DFT results

PBEsol gives K₄ZnSb₂ (space group R3̄m, #166) (-1% biaxial strain in the (10-10) plane) a ΔE vs. the undeformed cell of 0.837 meV per atom and an average in-plane stress (tensile positive) of -0.327 GPa.

GFN1-xTB (tight binding) gives GaAl3As3Sb (space group P3m1) (-1.2% biaxial strain in the (0001) plane) (remark: without LO-TO splitting) a highest optical phonon frequency at Γ of 403 cm⁻¹.

MS1 gives MoIrZn (space group P4mm) a formation enthalpy of -0.2 eV per atom.

PET-OMAD-S (machine-learned potential) gives ZrHgS2 (space group R-3m) a lowest q = 0 optical phonon frequency ν_opt (minus sign if imaginary) of 19.58 cm⁻¹.